When orthorhombic thallium uranium oxide (Tl₂UO₄) (space group Cmce, no. 64) is calculated with DFT-r2SCAN, the mass density is 8.64 g/cm³, the E_compound − E_competing phases is -10 meV/atom and the cohesive energy Ec is 5.27 eV per atom.

When orthorhombic barium iridium carbide (Ba₃IrC) (space group Cmcm, no. 63) is calculated with r2SCAN+rVV10, the average volume per atom is 39.3 Å³ per atom.

We ran DFT-r2SCAN on trigonal thorium aluminum silicide (ThAlSi₂) (space group P3̄m1, no. 164) and found that its average volume per atom is 20.9 Å³ per atom.

When hexagonal 4H-SiC grown at T = 1900 °C (anion share 1) and doped to 10^20.25 cm⁻³ with aluminum and to 10^19 cm⁻³ with nitrogen is calculated with VASP (PBEsol with hybrid band edges), the log₁₀ of the valence-band hole concentration in cm⁻³ is 17.37, the acceptor level measured from the valence-band edge is 0.354 eV, the log10 of the compensating charge concentration in cm⁻³ is 18.69 and the μ − μ_sat is 0.184 eV.

When 10^18.5 cm⁻³ Ga-doped Si–5 at.% Ge grown at a temperature of 700 °C is calculated with VASP (PBEsol) (remark: in holes, at the solubility limit), the log10 of the doping limit per cubic centimeter is 19.52.

When a (0001) slab of trigonal lead cadmium iodide (PbCdI₃) (space group P3̄m1, no. 164) is calculated with r2SCAN+rVV10, the VBM depth below vacuum is 5.86 eV.

When ATO-framework SiO₂ at T = 355 K and P = 0.8 bar (unary Xe adsorption) is calculated with VASP (rev-vdW-DF2), the diffusion barrier height is 0.601 RT and the base-10 logarithm of the Henry's law coefficient in mmol/g/bar is 1.13.

We ran r2SCAN+rVV10 on Fe2PdSb2Te4 (space group P21/c) and found that its ΔEf is -0.10 eV per atom.

We ran r2SCANh on hexagonal ScAlCO (space group P6₃mc, no. 186) and found that its ΔEf is -1.96 eV per atom.

We ran DFT-r2SCAN on orthorhombic TbAsS (space group Cmce, no. 64) and found that its average volume per atom is 20.9 Å³ per atom.

We ran r2SCAN+rVV10 on tetragonal intermetallic ZrIn₃ (space group I4/mmm, no. 139) and found that its average volume per atom is 22.0 Å³ per atom.

When diamond (C) with 10^19 cm⁻³ of boron incorporated during growth at 800 °C is calculated with VASP (PBEsol), the log₁₀ of the valence-band hole concentration in cm⁻³ is 17.73, the log₁₀(solubility/cm⁻³) is 18.40 and the μ − μ_sat is 0.222 eV.

We ran r2SCAN+rVV10 on rhombohedral yttrium sulfide (Y₂S₃) (space group R3̄c, no. 167) and found that its ΔEf is -2.40 eV per atom. As measured, Y2S3 (P21/m) has a formation enthalpy of -1180 kJ/mol, or -2.446 eV/atom (298 K).

We ran DFT-r2SCAN on hexagonal Ni₄SiP (space group P6̄, no. 174) and found that its ΔEf is -0.52 eV per atom.

We ran DFT-r2SCAN on hexagonal Tl₃PO₄ (space group P6₃, no. 173) and found that its average volume per atom is 20.0 Å³ per atom.

When monoclinic Cs₆AcSc(AsO₄)₄ (space group C2/m, no. 12) is calculated with DFT-r2SCAN, the net spin moment is 0.00 μB per atom.